Compound  Symmetry  System  Method  Result
LaNi2Zn  P63/mmc  (0001) biaxial strain, ε = +2.4%  PBEsol  calculated band gap 0.0 eV
AuCoIn4  R-3m  (10-10) biaxial strain, ε = +2.4%  rSCAN  density of states within about 0.2 eV of the Fermi level 0.576 states/eV per atom; energy relative to the unstrained cell 8.980 meV/atom; mean in-plane stress, positive in tension 2.777 GPa
Ir2NiPtSi4  Pm  -  PBEsol  density of states within about 0.2 eV of the Fermi level 0.196 states/eV per atom
CrN2Nb  P3m1  -  PBE  density 6.076 g/cm³; mean distance to the nearest neighbour 1.930 Å; lattice constant a 3.156 Å; lattice constant c 5.478 Å; mean distance from the Cr site to its 4 nearest neighbours 1.891 Å